| formula | space group | case | theory | result |
|---|---|---|---|---|
| TiSi2O6 | C2/c | manganese at the silicon position | the study of a defect (r2SCAN, against HSE06's band edges) | ΔHf of the defect at EF = E_VBM + Eg/2 in its most favorable growth limit 1.88 eV; defect formation energy at mid-gap on the lowest-energy site under the most favorable growth conditions 1.88 eV |
| Sr3Ga4O9 | P-1 | nitrogen interstitial | the study of a defect (r2SCAN, against HSE06's band edges) | ΔHf of the defect at EF = E_VBM + Eg/2 in its most favorable growth limit 4.17 eV; ΔEf of the interstitial (EF at mid-gap, μ of the pure element) 3.14 eV |
| La2O2(O2) | C2/m | beryllium interstitial | the study of a defect (r2SCAN, against HSE06's band edges) | ΔHf of the defect at EF = E_VBM + Eg/2 in its most favorable growth limit 3.70 eV; ΔEf of the interstitial (EF at mid-gap, μ of the pure element) -1.82 eV |
| AgBO2 | Cc | Mg on B's site | the study of a defect (r2SCAN, against HSE06's band edges) | ΔHf of the defect at EF = E_VBM + Eg/2 in its most favorable growth limit 1.08 eV; defect formation energy at mid-gap on the lowest-energy site under the most favorable growth conditions 1.08 eV |
| Mg3HgTe4 | P-43m | aluminum interstitial | the study of a defect (r2SCAN+rVV10, against HSE06's band edges, with one trapped carrier's self-interaction removed) | ΔHf of the defect at EF = E_VBM + Eg/2 in its most favorable growth limit 1.79 eV; ΔEf of the interstitial (EF at mid-gap, μ of the pure element) 0.84 eV |
| CaGeO3 perovskite | Pnma | interstitial Ni | the study of a defect (r2SCAN, against HSE06's band edges) | ΔHf of the defect at EF = E_VBM + Eg/2 in its most favorable growth limit 2.43 eV; ΔEf of the interstitial (EF at mid-gap, μ of the pure element) 2.40 eV |
| As4Se3 (tetraarsenic triselenide) | Pnma | germanium at the arsenic position | the study of a defect (r2SCAN+rVV10, against HSE06's band edges) | ΔHf of the defect at EF = E_VBM + Eg/2 in its most favorable growth limit 0.60 eV |
| Ag2In2Se3S | C2 | Ge on Se's site | the study of a defect (r2SCAN+rVV10, against HSE06's band edges) | ΔHf of the defect at EF = E_VBM + Eg/2 in its most favorable growth limit 2.84 eV |
| LiSn2P3O10 | P21/c | silicon at the phosphorus position | the study of a defect (r2SCAN, against HSE06's band edges, with one trapped carrier's self-interaction removed) | ΔHf of the defect at EF = E_VBM + Eg/2 in its most favorable growth limit 1.36 eV |
| GeSiS4 | I-4 | antimony at the silicon position | the study of a defect (r2SCAN, against HSE06's band edges) | ΔHf of the defect at EF = E_VBM + Eg/2 in its most favorable growth limit 1.16 eV |
| Mg2CdSeS2 | Cmc21 | carbon interstitial | the study of a defect (r2SCAN+rVV10, against HSE06's band edges) | ΔHf of the defect at EF = E_VBM + Eg/2 in its most favorable growth limit 5.17 eV; ΔEf of the interstitial (EF at mid-gap, μ of the pure element) 5.17 eV |
| PdSe2 (palladium diselenide) | C2/c | magnesium interstitial | the study of a defect (r2SCAN, against HSE06's band edges) | ΔHf of the defect at EF = E_VBM + Eg/2 in its most favorable growth limit 1.31 eV; ΔEf of the interstitial (EF at mid-gap, μ of the pure element) -1.45 eV |
| Ga4SnO8 | C2/m | lithium interstitial | the study of a defect (r2SCAN, against HSE06's band edges) | ΔHf of the defect at EF = E_VBM + Eg/2 in its most favorable growth limit -0.65 eV; ΔEf of the interstitial (EF at mid-gap, μ of the pure element) -3.27 eV |
| Na3Ca3AlP4 | P63mc | palladium at the aluminum position | the study of a defect (r2SCAN, against HSE06's band edges) | ΔHf of the defect at EF = E_VBM + Eg/2 in its most favorable growth limit 1.61 eV |
| RuSeS | P213 | rhodium at the ruthenium position | the study of a defect (r2SCAN, against HSE06's band edges) | ΔHf of the defect at EF = E_VBM + Eg/2 in its most favorable growth limit -0.70 eV |
| Sc2TiO5 | Cmc21 | titanium vacancy | the study of a defect (r2SCAN, against HSE06's band edges) | ΔHf of the defect at EF = E_VBM + Eg/2 in its most favorable growth limit 5.32 eV |
| NiSi64 | R-3m | Rh on Si's site | the study of a defect (r2SCAN, against HSE06's band edges) | ΔHf of the defect at EF = E_VBM + Eg/2 in its most favorable growth limit 1.62 eV |
| CdSnAsP | I212121 | copper interstitial | the study of a defect (r2SCAN+rVV10, against HSE06's band edges) | ΔHf of the defect at EF = E_VBM + Eg/2 in its most favorable growth limit 0.86 eV; ΔEf of the interstitial (EF at mid-gap, μ of the pure element) 0.84 eV |
| La4Ga6O15 | Ima2 | chlorine interstitial | the study of a defect (r2SCAN, against HSE06's band edges, with one trapped carrier's self-interaction removed) | ΔHf of the defect at EF = E_VBM + Eg/2 in its most favorable growth limit 1.48 eV; ΔEf of the interstitial (EF at mid-gap, μ of the pure element) 0.00 eV |
| alpha-magnesium orthogermanate | - | lithium at the magnesium position | the study of a defect (r2SCAN, against HSE06's band edges, with one trapped carrier's self-interaction removed) | ΔHf of the defect at EF = E_VBM + Eg/2 in its most favorable growth limit 0.69 eV |
| Cs2PbO2 | P-1 | silver at the lead position | the study of a defect (r2SCAN+rVV10, against HSE06's band edges, with one trapped carrier's self-interaction removed) | ΔHf of the defect at EF = E_VBM + Eg/2 in its most favorable growth limit 0.85 eV |
| YTa3N6 | P21/m | magnesium interstitial | the study of a defect (r2SCAN, against HSE06's band edges) | ΔHf of the defect at EF = E_VBM + Eg/2 in its most favorable growth limit 1.97 eV; ΔEf of the interstitial (EF at mid-gap, μ of the pure element) -0.30 eV |
| Cd7ZnTe8 | F-43m | silicon at the tellurium position | the study of a defect (r2SCAN+rVV10, against HSE06's band edges, with one trapped carrier's self-interaction removed) | ΔHf of the defect at EF = E_VBM + Eg/2 in its most favorable growth limit 2.36 eV; defect formation energy at mid-gap on the lowest-energy site under the most favorable growth conditions 2.24 eV |
| BN (boron nitride) | F-43m | platinum at the boron position | the study of a defect (r2SCAN, against HSE06's band edges) | ΔHf of the defect at EF = E_VBM + Eg/2 in its most favorable growth limit 12.55 eV |